DFT results

Calculations on the ordered Sc2AgIn0.5Al0.5(10-10) surface in R-3m (4.2 Å film) with r²SCAN+D3(BJ)-ATM yield an average DOS within approximately ±0.2 eV of the Fermi level of 1.155 states/eV per atom.
Calculations on the Rh5Cu(110) surface in P4/mmm (7.6 Å film) with MGGAC yield an average DOS within approximately ±0.2 eV of the Fermi level of 1.725 states/eV per atom.
Calculations on Pt2In3 in P-3m1 with DFT-LDA yield an average DOS within approximately ±0.2 eV of the Fermi level of 0.249 states/eV per atom.
Calculations on the EuZn2Sn2(100) surface in P4/nmm (9.1 Å film) with HISS yield an average DOS within approximately ±0.2 eV of the Fermi level of 0.216 states/eV per atom, a spin polarization near EF of -8.64 % and a maximum local spin moment of 7.011 Bohr magnetons.
Calculations on CoSeBr in Pmmn with TASK yield an average DOS within approximately ±0.2 eV of the Fermi level of 0.217 states/eV per atom and a maximum local spin moment of 0.134 Bohr magnetons.
Calculations on the (100) surface of Fe5Ir in Cmmm (6.1 Å film) with HISS yield an average DOS within approximately ±0.2 eV of the Fermi level of 0.214 states/eV per atom, a spin polarization near EF of 14.32 % and a maximum local spin moment of 3.353 Bohr magnetons.
Calculations on the Co2Ni(100) surface in I4/mmm (3.7 Å film) with DFT (r2SCAN) yield an average DOS within approximately ±0.2 eV of the Fermi level of 1.037 states/eV per atom, a spin polarization near EF of -72.03 % and a maximum local spin moment of 2.070 Bohr magnetons.
With optPBE-vdW, we obtain for the CoCuAl5(11-20) surface in R3m (5.6 Å film) an average DOS within approximately ±0.2 eV of the Fermi level of 0.572 states/eV per atom, a spin polarization near EF of -13.85 % and a maximum local spin moment of 1.273 Bohr magnetons.
Calculations on the (10-11) surface of Mg4YCu2 in R-3m (8.1 Å film) with DFT (PBEsol) yield an average DOS within approximately ±0.2 eV of the Fermi level of 0.603 states/eV per atom.
Calculations on the BaGa5(10-10) surface in P6/mmm (7.9 Å film) with r²SCAN+SOC (remark: doubtful) yield an average DOS within approximately ±0.2 eV of the Fermi level of 0.276 states/eV per atom.
Calculations on the NiBi2O6(001) surface in P42/mnm (9.8 Å film) with hybrid DFT (HSE06) yield an average DOS within approximately ±0.2 eV of the Fermi level of 0.112 states/eV per atom and a maximum local spin moment of 0.826 Bohr magnetons.
With DFT (r2SCAN), we obtain for the AgCu(11-20) surface in R-3m (8.3 Å film) (remark: doubtful) an average DOS within approximately ±0.2 eV of the Fermi level of 0.302 states/eV per atom.